{"formula": "In₂Ga₂Se₃Te", "sg": "Cm", "xc": "r²SCAN+rVV10", "effective mass of electrons [m_0]": 0.12}
{"formula": "rubidium calcium magnesium antimonide (Rb₂CaMgSb₂)", "sg": "P4̄m2", "xc": "optB88-vdW", "effective mass of electrons [m_0]": 0.15}
{"formula": "Ca₂AsH", "sg": "P3̄m1", "xc": "SCAN+rVV10", "effective mass of electrons [m_0]": 0.69}
{"formula": "yttrium silver selenide (YAgSe₂)", "sg": "C2", "xc": "vdW-DF-cx", "effective mass of electrons [m_0]": 0.55}
{"formula": "silver cadmium tin telluride (Ag₂CdSnTe₄)", "sg": "I4̄2m", "xc": "HSE", "effective mass of electrons [m_0]": 0.07}
{"formula": "Ag2GaAlO4", "sg": "I-4", "xc": "MVS", "effective mass of electrons [m_0]": 0.32}
{"formula": "Mo₃S₅Te", "sg": "Cm", "xc": "rev-vdW-DF2", "effective mass of electrons [m_0]": 0.75}
{"formula": "yttrium copper zirconium sulfide (Y₃CuZrS₇)", "sg": "P6₃mc", "xc": "r²SCAN+SOC", "effective mass of electrons [m_0]": 0.60}
{"formula": "Lu5TlWO12", "sg": "P1", "xc": "DFT-LDA", "remark": "doubtful", "effective mass of electrons [m_0]": 0.84}
{"formula": "tetragonal BaO2", "sg": "I4/mmm", "xc": "AM05", "effective mass of electrons [m_0]": 0.55}
{"formula": "AsSeBr", "sg": "R3m", "xc": "PBEsol+D3(BJ)", "effective mass of electrons [m_0]": 0.34}
{"formula": "potassium gold hydride (K₂AuH₅)", "sg": "I4mm", "xc": "PBEsol+D3", "effective mass of electrons [m_0]": 0.81}
{"formula": "Sn3N4", "sg": "Pnma", "xc": "GGA-PBEsol", "effective mass of electrons [m_0]": 0.10}
{"formula": "Zn₃NCl₂I", "sg": "Pm", "xc": "PBEsol+D3(BJ)", "effective mass of electrons [m_0]": 0.24}
{"formula": "Sr2CaSnTe4", "sg": "P2/m", "xc": "mTASK", "effective mass of electrons [m_0]": 0.32}
{"formula": "francium potassium silver telluride (FrKAg₂Te₂)", "sg": "P3̄m1", "xc": "GGA-PBEsol", "effective mass of electrons [m_0]": 0.06}
{"formula": "sodium lithium beryllium arsenide (NaLiBe₂As₂)", "sg": "P3̄m1", "xc": "GGA-PBEsol", "effective mass of electrons [m_0]": 0.37}
{"formula": "cesium gold hydride (Cs₂AuH₅)", "sg": "I4mm", "xc": "r²SCAN", "effective mass of electrons [m_0]": 0.78}
{"formula": "barium calcium cadmium arsenide (BaCaCdAs₂)", "sg": "Cmc2₁", "xc": "DFT-LDA", "effective mass of electrons [m_0]": 0.10}
{"formula": "monoclinic RbCN", "sg": "Cc", "xc": "mTASK", "effective mass of electrons [m_0]": 1.45}
{"formula": "La2CN2O2", "sg": "P-3m1", "xc": "r²SCAN", "remark": "doubtful", "effective mass of electrons [m_0]": 1.40}
{"formula": "thallium potassium fluoride (TlKF₂)", "sg": "R3̄m", "xc": "GGA-PBEsol", "remark": "doubtful", "effective mass of electrons [m_0]": 0.62}
{"formula": "gallium aluminum nitride (Ga₅AlN₆)", "sg": "C222", "xc": "HSE", "effective mass of electrons [m_0]": 0.22}
{"formula": "titanium tin carbide (TiSn₂C₃)", "sg": "P6₃mc", "xc": "TASK", "effective mass of electrons [m_0]": 0.63}